At the r2SCAN+rVV10 level, the reaction Sn* + N2H4(g) → Sn(N2H4)* at a top Sn atom (originally bonded to 6 F) on SnF4(001) facet (A = 1.65 nm² per surface cell) (remark: not checked against measurements) shows a ΔE of ligand uptake of -1.76 eV.
At the DFT-r2SCAN level, vacancy-assisted Cd migration in zirconium nitride (ZrN) in Fm-3m (substitutional on the N site, paired with V_N) (remark: this method missed its lab check) shows an extrinsic diffusion activation energy (fixed vacancy concentration) of 3.17 eV.
At the LAK on r2SCAN geometries level, the O atom (of those within 4 Å) whose 1s level changes most at interstitial H (charge -1) in amorphous gallium zinc oxide with an atomic Ga:Zn ratio of 1:5 (remark: such values missed their lab check; a learned potential made the glass; some sites include a lasting rearrangement of the glass; most sites probably have a lower form) shows a ¹⁷O NQCC magnitude abs(C_Q), averaged over the 9 sites where it is bonded to 4 Zn of 2.70 MHz.
According to DFT-r2SCAN, W replacing Al in vanadium aluminum carbide (V2AlC) in P63/mmc has a W site moment, m(W) of 0 μB, a defect relaxation volume of 1.3 Å3, a nearest W–V separation of 2.72 angstrom and a nearest W–Al separation of 2.85 angstrom.
According to DFT-HSE06, Cu on Zn's site in MgZn7Se8 in F-43m (an ordered alloy, on the 4b site with 4 Se neighbours at a mean 2.47 Å, with the pure elements as reservoirs) (remark: not checked against measurements) has a ΔHf (EF = E_VBM + Eg/2) of 1.43 eV, a favored charge state for the Fermi level at the gap center of -1 e, a defect formation energy at the valence band maximum (q = 0) of 1.88 eV and a defect formation energy at the valence band maximum (q = -1) of 2.68 eV.
At the optB88-vdW//rev-vdW-DF2 level, the conversion of adsorbed Ir(acac)(CO)2 into Ir(CH3C(O)CC(CH3)O)(CO)2* and H* on Ir(111) pre-covered with 7.4 O atoms nm⁻² (1.61 nm² cell, acac: acetylacetonate) (remark: the same calculation in rev-vdW-DF2 missed its lab check on clean surfaces' barriers; the barrier may be far too high, as the path may not begin at the reactant's lowest pose) shows an ETS − EIS, with the adsorbed reactant as initial state of 1.84 eV.
According to HSE06-D3(BJ)//r2SCAN+rVV10, the reaction N-H* + N-Sn(NMe2)3* → (N)2Sn(NMe2)2* + HNMe2 (later ligand exchange; following N-H* + Sn(NMe2)4 → N-Sn(NMe2)3* + HNMe2; the grafted Sn is bonded to one NH of the surface) on β-Si3N4(0001) with respective NH2 and NH surface densities of 6.0 and 6.0 nm⁻² (lateral cell size 1.50 nm²) (remark: may be largely strain) has a calculated post-reaction bandgap of the thin slab with surface states included and any volatile product desorbed of 4.12 eV, a position of the slab's highest filled level on the vacuum scale following the reaction and release of any volatile product of -4.97 eV and a lowest unoccupied eigenvalue of the final-state slab (E_vac = 0, any gas-phase product removed) of -0.85 eV.
At the DFT (LDA) level, rutile TiO2 with 1 Zn for Ti and 2 Sb for Ti in 16 formula units (lowest arrangement found, stress-free, space group Fmm2, the ideal rutile cell's axes a ≤ b) (remark: not checked against measurements; the rutile cell can't hold a distortion that may lower it; functionals disagree on whether it's polar; undoped rutile TiO2 comes out much too soft; includes local shifts around the defects) shows a mean Ti polar displacement along the a axis of 0.000 angstrom, a mean polar off-centring of titanium along the b axis of 0.000 angstrom, a mean Ti polar displacement ⟨uc⟩ of 0.004 angstrom and an ionic polarization calculated from formal charges of 0.7 μC/cm2.
According to HSE06-D3(BJ)//r2SCAN+rVV10 with a CCSD(T) cluster correction, the etch step (*C)2(*CH)CH + HF(g) → (*C)2CHF + *CH2 (HF breaking the C-C dimer bond) on C(100)-(2×1) diamond surface bearing two H per surface dimer, one on each atom (1.01 nm² slab model) (remark: not checked against measurements) has an E_ads of the reactant (negative if bound) of -0.12 eV and a product energy minus the sum of the isolated reactant energies of 1.61 eV.
At the r2SCAN-D4/SMD//B3LYP-D4 level, aqueous-phase scission of the cadmium–tellurium bond in Cd(OH)(H2O)2-TeH (a molecular model for CdTe) by HF (1 M etchant, 3 more waters treated explicitly, bond from the metal to the incoming group forms first) (remark: this method missed its lab check; a structure keeps a stray imaginary mode; includes the metal's uptake of water; the metal may hold too few waters) shows a relative Gibbs energy of the pre-reactive complex (25 °C, separated reactants as zero) of -47.0 kJ mol⁻¹, a Gibbs free energy of the first transition state (Cd-F bond formation) relative to the separated reactants at 25 °C of -31.8 kJ mol⁻¹, an intermediate free energy referenced to the free reactants (bond not yet broken, entering group other than water bonded to the metal, 25 °C) of -48.0 kJ mol⁻¹, a Gibbs energy of TS II relative to the separated reactants, Cd–O bond formation and Cd–Te bond cleavage, 25 °C of 21.2 kJ mol⁻¹ and a Gibbs free energy change from the separated reactants to the product complex at 25 °C of 8.0 kJ mol⁻¹.
According to DFT-r2SCAN, In at a substitutional site next to the Li interstitial in diamond-cubic germanium in Fd-3m (at the measured lattice, charge 0, C3v symmetry, local vibrational mode: the highest of 2, mainly a stretch of In-Li) has a harm. freq. of 380 1/cm, a vibrational wavenumber in the harmonic approximation using a cell with 64 sites and a single k point of 386 1/cm and a harmonic mode frequency ω (defect Li as ⁶Li instead of ⁷Li) of 407 1/cm.
According to RPBE//rev-vdW-DF2, the splitting of surface-bound MoOCl4 into adsorbed MoOCl3 and one chlorine adatom on the silicon-terminated (112) face of tetragonal MoSi2 precovered with 7.3 hydrogen atoms per square nanometer (lateral cell area: 1.24 nm²) (remark: the saddle has no imaginary mode on a rigid slab; the surface itself rearranges; the layer rearranges into a higher form than its reference, and a lower one may exist) has a ΔΔE_TS (covered − clean, each vs. gas phase) of 1.12 eV.
At the optB88-vdW//rev-vdW-DF2 level, the reaction SiH3Cl* → SiH3* + Cl* on Ni/Si-terminated NiSi(111) precovered with 6.9 Cl per nm² (1.16 nm² cell) (remark: the same calculation in rev-vdW-DF2 missed its lab check on clean surfaces' barriers; the layer rearranges into a higher form than its reference, and a lower one may exist; the surface itself rearranges; DFT didn't follow the whole path) shows a reverse barrier referenced to the products adsorbed separately of 1.73 eV.
According to transition-state theory with Eckart tunneling on r2SCAN-D4//ωB97X-D3(BJ), the gas-phase protolysis TiCp(OH)Cl2 + H2O → TiCp(OH)2Cl + HCl (remark: the same calculation in ωB97M-V missed its lab check on rates) has a log10 of the bimolecular rate constant in cm³/(molecule·s) at 100 °C (high-pressure limit) of -18.0, a log10 of the bimolecular rate constant in cm³/(molecule·s) at 200 °C (high-pressure limit) of -17.3, a log10 of the bimolecular rate constant in cm³/(molecule·s) at 300 °C (high-pressure limit) of -16.7 and a log10 of the bimolecular rate constant in cm³/(molecule·s) at 400 °C (high-pressure limit) of -16.4.
According to DFT (LDA), an uncharged 180° domain wall in an NbOI2-type monolayer of NbOClBr (Cl above, Br below) (started between two pairs of chains, two walls per 2 cells) (remark: not checked against measurements; the wall may be at a saddle, and functionals differ widely) has a domain wall energy (negative if stripe domains are favored) of 0.02 meV/Å and a polar displacement ratio u_max/u0 (peak between walls over uniform layer) of 0.92.
According to DFT-r2SCAN, Zn on Hf's site near the interface of amorphous HfO2 on amorphous InGaZn4O7 (1.0 Å into the amorphous HfO2 from interface 2, at a site bonded to 7 O, Fermi level at the VBM of amorphous InGaZn4O7, against hcp Zn and hcp Hf) (remark: one site in one model; includes a wider rearrangement of the stack; not checked against measurements) has a ΔEf, charge state +1 of 9.07 eV.
At the r2SCAN on HSE06 geometries level, Li on Ga's site next to Ti on Ga's site in β-Ga2O3 in C2/m (charge +1, spin 1, on the Ga site with 4 O at a mean 1.84 Å and the Ga site with 6 O at a mean 2.00 Å, about C1 symmetry) shows a net unpaired spin on all gallium atoms combined of -0.04 electrons, a net unpaired spin on all lithium atoms combined of -0.01 electrons, a net unpaired spin on all oxygen atoms combined of 2.05 electrons and a net unpaired spin on all titanium atoms combined of 0.00 electrons.
At the r2SCAN+rVV10 level, initially bare m-ZrO2(-111) after adsorption of 10.5 HBr/nm² (A = 1.33 nm² per surface cell) (remark: a rebuilt layer, which a real surface needn't reach; from a provisional projection) shows an arithmetic mean of the H-O ICOHP over added H atoms bonded to 1 O of -8.20 eV and an ICOBI-derived mean bond order of H–O bonds formed by added H having 1 O in the first coordination shell of 0.66.
According to optB88-vdW//rev-vdW-DF2, the reaction TiCpCl3* + H* → TiCl3* + CpH* on Si-terminated C54-TiSi2(111) precovered with 13.9 H per nm² (lateral cell area: 1.36 nm²) (remark: the same calculation in rev-vdW-DF2 missed its lab check on clean surfaces' barriers; the surface itself rearranges; the barrier may be too high, as the path starts above the reactants' lowest state; the layer rearranges into a higher form than its reference, and a lower one may exist; may include a further rebuilding of the surface; only an estimate, as no saddle converged; further bonds break past the saddle) has an energy barrier measured from the isolated adsorbed reactants of 4.28 eV.
At the r2SCAN+rVV10 level, a single Ag adatom on Mo(110) under 3% of biaxial compression shows a shortest distance to an Mo atom at the transition state of the lowest-barrier hop of 2.70 angstrom, an elevation above the unadsorbed surface's outermost atom at the activated state of the easiest hop of 2.32 angstrom, a Bader charge at the transition state for the most favourable hop of -0.18 e and a magnitude of the adatom's Hirshfeld magnetic moment (spin only) at the easiest hop's transition state of 0.00 μB.
At the RPBE-D3(0) on r2SCAN+rVV10 geometries level, one Br atom on unsupported pristine monolayer WSe2 in the 1H phase (remark: r2SCAN+rVV10 missed the one such barrier measured; bonds of the sheet break open; new bonds form within the sheet; the atom probably desorbs more easily than it passes; partly strain, at r2SCAN+rVV10's lattice constant) shows a barrier to cross the sheet from the site where it first adsorbs of 8.07 eV.
At the DFT-r2SCAN level, a Zn atom (bonded to 3 O; to 4 O without the defect; 1.97 Å from the defect) at an O vacancy holding one H (charge -1; as H on metal; the missing O was bonded to 1 Ga and 3 Zn; nearest metals Zn at 1.5 Å, Ga at 1.7 Å, Zn at 2.0 Å, Zn at 2.3 Å and Ga at 3.5 Å) in amorphous multicomponent oxide with In, Ga and Zn cations in a mole ratio of 1:3:6 (remark: such values missed their lab check; a learned potential made the glass; metals trap two of the electrons, and in HSE06 such forms are almost never as stable as charge +1) shows a ⁶⁷Zn NQCC (C_Q) of 17.7 MHz and an asymmetry ηQ of the quadrupole coupling tensor of 0.87.
According to r2SCAN+rVV10, polar orthorhombic (Pca21) HfO2 with Ho on 6.25% of the cation sites and compensating vacancies on 1.56% of the O sites (stress-free, one quasi-random Hf30Ho2O63 cell, uniform polarization reversal with oxygen crossing the cation planes, through Pbcm) (remark: this method missed its lab check; real films switch at far lower fields) has an intrinsic Ec from the steepest slope of the path (forward) of 18.7 MV/cm and an intrinsic coercive field from the maximum slope of the switching path, backward of 17.8 MV/cm.
At the rev-vdW-DF2 level, cyclo[CH2CH2CHCHCH]* on Al-terminated Ni2Al3(10-11) shows a minimum adsorbate–surface C–Al distance of 2.02 angstrom and a maximum C–C bond distance in the adsorbate of 1.56 angstrom.